Q: What does r²SCAN give for As replacing O (As_{O}) (2-fold site) in ZnMoO4 (P2/c) (1 in 16) (remark: doubtful: two programs disagree under PBEsol)?
A: The maximum local spin moment is 0.511 μ_B.

Q: What does r2SCAN-L give for Cl replacing N (Cl_{N}) in ordered Ti2Sn0.5Si0.5N (P-6m2) (1 in 8)?
A: The density of electronic states g(E) within roughly 0.4 eV on either side of the Fermi level is 0.660 states/eV per atom.